Calculated properties

YSc2InN4 [Imma], Pb substituting for In, 1 in 4 by HLE16 -> computed occupied-unoccupied gap 0.000 eV